Calculated properties

Calculations on N on O's site next to interstitial H in α-quartz SiO2 [P3221] (charge -1, spin 1/2, about C1 symmetry, nucleus: O with 2 Si at 1.59 to 1.66 Å, 2.58 Å from the atom with the most spin) with DD-PBE0 on HSE06 geometries (remark: this charge is never the stable one) yield an isotropic ¹⁷O hyperfine constant A_iso of -144 MHz, a uniaxial hyperfine constant b of the oxygen-17 nucleus (A∥ = a + 2b) of -5.89 MHz, a ¹⁷O NQCC of -5.63 MHz and a Voronoi spin population of the atom of 0.057 electrons.
Calculations on In on Hf's site next to a vacancy of O in monoclinic HfO2 [P21/c] (charge 0, spin 1/2, on the O site with 3 Hf at a mean 2.08 Å, about C1 symmetry, nucleus: O with 3 Hf at 2.10 to 2.21 Å and 1 In at 2.29 Å, 2.29 Å from the atom with the most spin) with HSE (remark: this charge is never the stable one) yield an isotropic ¹⁷O hyperfine constant A_iso of -22.2 MHz, a uniaxial hyperfine constant b of the oxygen-17 nucleus (A∥ = a + 2b) of -3.23 MHz, a ¹⁷O NQCC of -1.44 MHz, an EFG asymmetry parameter η of 0.26, a Voronoi spin population of the atom of 0.028 electrons and a local s-channel spin population (PAW-sphere projection) of 0.003 electrons.